Ga4SnSb2Te [I-42m]
functional: HSEsol
atomic volume: 28.6 Å^3/atom

Mo4N3 [Imm2]
functional: r2SCAN
atomic volume: 10.9 Å^3/atom

LaNi2Si2 [P4/nmm]
functional: r2SCAN
atomic volume: 16.1 Å^3/atom

V3N2 [Pmn2_1]
functional: r2SCAN
atomic volume: 9.7 Å^3/atom

VS4I [P-1]
functional: r²SCAN+rVV10
atomic volume: 24.9 Å^3/atom

Ag4HgI6 [Cc]
functional: r2SCAN
atomic volume: 37.0 Å^3/atom

Cs2Th2S5 [Cmce]
functional: r²SCAN+rVV10
atomic volume: 29.0 Å^3/atom

Nd3AlO6 [Cmc2_1]
functional: r2SCAN
atomic volume: 14.7 Å^3/atom